According to DFT (r2SCAN), H interstitial near the amorphous ZrO2/amorphous Al2O3 interface (amorphous Al2O3 layer, 0.6 Å away from interface 1, bonded to 1 oxygen when the charge is +1 and to 2 zirconium when it is -1) (remark: one site in one model; the same calculation in HSE06 missed its lab check) has a thermodynamic transition level ε(+1/-1) relative to the valence band maximum of amorphous ZrO2 of 2.97 eV.